First-principles data

formula & symmetry & functional & remark & result \\
\hline
BaZnMn$_{2}$F$_{8}$ & P2/m, no. 10 & DFT-HSE06 & - & theoretical smallest valence-to-conduction band separation at the same k-point 4.94 eV \\
Ba2MoN3 & Cmce & DFT-r2SCAN & - & optical reflectivity R at 450 nm 23 %; optical reflectivity R at 550 nm 18 %; optical reflectivity R at 633 nm 23 %; optical reflectivity R at 650 nm 25 % \\
Ni$_{3}$CuC & Pm-3m, no. 221 & DFT-r2SCAN & - & total magnetic moment per atom 0.17 Bohr magnetons per atom \\
Ra$_{2}$TaMoO$_{6}$ & Fm-3m, no. 225 & r2SCAN+U & - & total magnetic moment per atom 0.00 Bohr magnetons per atom \\
Cd$_{2}$OTe & I-42d, no. 122 & DFT-r2SCAN & - & bulk modulus B 66 GPa \\
BiAsO3 & P21/c & r2SCAN+rVV10 & - & bulk modulus B 38 GPa \\
FeNiIr4Ga2 & P4/mmm & DFT-r2SCAN & - & V/N 13.4 A^3/atom \\
CsBa$_{2}$YI$_{8}$ & P2/m, no. 10 & r2SCAN+rVV10 & - & d$_{NN}$(Y–I) 3.01 angstrom; d$_{NN}$(Ba–I) 3.37 angstrom; d$_{NN}$(Cs–I) 3.63 angstrom \\
La3RhC4 & C2/m & DFT-r2SCAN & - & V/N 17.9 A^3/atom \\
KYP$_{4}$O$_{12}$ & C2/c, no. 15 & r2SCAN shifted to the HSE06 gap & - & photon energy at which the direct absorption coefficient reaches 1 μm⁻¹ 8.09 eV; theoretical onset–gap separation (E$_{onset}$ − E$_{gap}$) 0.61 eV; photon energy at which the direct absorption coefficient reaches 10 μm⁻¹ 8.88 eV; direct absorption coefficient at 589 nm 0.00 per μm; ideal solar conversion efficiency of a 0.5 micron thick PV cell without phonon-assisted absorption 0.0 % \\
MnNiZn & Imm2, no. 44 & DFT-r2SCAN & - & mean interband ε″ (800–2500 nm) 9.3 \\
Eu2Os3B5 & C2 & r2SCAN+U & - & mean Eu spin magnetic moment including the spin polarization it induces 7.07 μ_B \\
K$_{2}$Li$_{2}$ZrO$_{4}$ & C2/m, no. 12 & DFT-r2SCAN & - & electric field gradient V$_{zz}$ at K -2.28 ×10²¹ V/m²; quadrupole asymmetry parameter for potassium 0.12; size of the K NMR quadrupolar coupling C$_{Q}$ 3.32 MHz; highest pure quadrupole resonance frequency of potassium 1.66 MHz; electric field gradient V$_{zz}$ at Li 0.09 ×10²¹ V/m²; quadrupole asymmetry parameter for lithium 0.86 \\
BaBiOsO6 & P312 & DFT-r2SCAN & - & density of states at the Fermi energy including spin-orbit interaction 0.43 per eV per atom \\
CsWH$_{2}$F$_{8}$ & P-1, no. 2 & DFT-HSE06 & - & theoretical bandgap 2.16 eV \\
Cs$_{3}$La$_{2}$BiSe$_{6}$ & C2/m, no. 12 & r2SCAN+rVV10 & - & energy separation ΔE to the next valence band 0.06 eV \\
Fe4OF6 & P-1 & r2SCAN+U & - & mean Bader basin volume V$_{Bader}$ of Fe 10.1 Å3; mean Bader basin volume V$_{Bader}$ of O 14.0 Å3; mean Bader basin volume V$_{Bader}$ of F 12.1 Å3 \\
Fe$_{3}$Co$_{4}$ & R-3m, no. 166 & DFT-r2SCAN & - & formation energy per atom -0.17 eV per atom \\
C$_{8}$H$_{10}$Br$_{2}$N$_{6}$Zn & P-1, no. 2 & r2SCAN+rVV10 shifted to the HSE06 gap & - & long-wavelength index of refraction 1.77; ε$_{∞}$ 3.14; 589 nm refractive index 1.82; Δn (long-wavelength limit) 0.170; birefringence at 589 nm 0.187; Abbe value 23 \\
WIr2Pt4 & C2/m & DFT-r2SCAN & - & electric field gradient V$_{zz}$ at W 7.15 ×10²¹ V/m²; quadrupole asymmetry parameter for tungsten 0.30 \\
ScHf$_{2}$Rh$_{5}$ & Pbam, no. 55 & DFT-r2SCAN & - & theoretical bandgap 0.00 eV \\
MoNiB$_{2}$ & P2$_{1}$/m, no. 11 & DFT-r2SCAN & - & DOS(E$_{F}$) 0.25 per eV per atom \\
Mg$_{3}$TaPt$_{12}$ & P4/mmm, no. 123 & DFT-r2SCAN & - & electric field gradient V$_{zz}$ at Ta -3.25 ×10²¹ V/m²; quadrupole asymmetry parameter for tantalum 0.00; size of the Ta NMR quadrupolar coupling C$_{Q}$ 249 MHz; highest pure quadrupole resonance frequency of tantalum 53.3 MHz \\
CsCeS$_{2}$F & P2$_{1}$/m, no. 11 & r2SCAN+rVV10 & - & ⟨q$_{Bader}$⟩(Cs) 0.86 e; ⟨q$_{Bader}$⟩(Ce) 2.08 e; ⟨q$_{Bader}$⟩(S) -1.10 e; ⟨q$_{Bader}$⟩(F) -0.76 e \\
Pd6CuTe & C2/m & DFT-r2SCAN & - & imaginary dielectric function ε$_{2}$ (interband only) at 0.5 eV 93; imaginary dielectric function ε$_{2}$ (interband only) at 0.75 eV 72; imaginary dielectric function ε$_{2}$ (interband only) at 1 eV 51; imaginary dielectric function ε$_{2}$ (interband only) at 1.25 eV 40; imaginary dielectric function ε$_{2}$ (interband only) at 1.5 eV 30; imaginary dielectric function ε$_{2}$ (interband only) at 2 eV 20 \\
Sc$_{2}$Ru$_{3}$Si$_{4}$ & C2/c, no. 15 & DFT-r2SCAN & - & optical reflectivity R at 450 nm 48 %; optical reflectivity R at 550 nm 50 %; optical reflectivity R at 633 nm 50 %; optical reflectivity R at 650 nm 49 % \\
Mg$_{2}$Ni$_{3}$Sn & P6$_{3}$/mmc, no. 194 & DFT-r2SCAN & - & imaginary dielectric function ε$_{2}$ (interband only) at 3 eV 12; imaginary dielectric function ε$_{2}$ (interband only) at 5 eV 6.3 \\
CaPt$_{2}$B & P6$_{2}$22, no. 180 & DFT-r2SCAN & metallic, and in good metals electrons carry most of the heat & B/G 3.24; longitudinal sound velocity 4.26 km/s; S-wave velocity V$_{S}$ 1.99 km/s; mean sound speed 2.24 km/s; Debye characteristic temperature 264 K; minimum lattice thermal conductivity 0.72 W/(m K) \\
Bi$_{2}$RhS$_{4}$Cl & C2/m, no. 12 & r2SCAN+rVV10 & - & electric field gradient V$_{zz}$ at Cl -8.11 ×10²¹ V/m²; quadrupole asymmetry parameter for chlorine 0.67; size of the Cl NMR quadrupolar coupling C$_{Q}$ 16.0 MHz; highest pure quadrupole resonance frequency of chlorine 8.59 MHz \\
CaV2O4 & P1 & r2SCAN+U & - & effective electron mass at 2° to the a* axis 10 m_0; electron effective mass along the b axis 23 m_0 \\
ZnMnO$_{3}$ & C2/m, no. 12 & r2SCAN+U & - & hole effective mass m$_{h}$* at 12° to the [10−1] axis 1.2 m_0; hole effective mass m$_{h}$* at 11° to the [101] axis 3.2 m_0; m*$_{h}$,b 4.6 m_0 \\
BaCuVTe3 & Cmcm & r2SCAN+rVV10 & - & 5p-projected electron count per Ba site in the occupied bands 6.0; occupied Ba 5p band centre relative to E$_{F}$ -13.66 eV; 3d-projected electron count per Cu site in the occupied bands 9.8; occupied Cu 3d band centre relative to E$_{F}$ -2.61 eV; 3d-projected electron count per V site in the occupied bands 3.8; occupied V 3d band centre relative to E$_{F}$ -1.41 eV \\